Simulation summary

iridium (111) surface, bare before adsorption, with 15.7 × 10¹⁴ O atoms/cm² adsorbed (0.76 nm² cell) was studied in r2SCAN+rVV10 (remark: a rebuilt layer, which a real surface needn't reach), where its number of broken back bonds in the cell equals 13.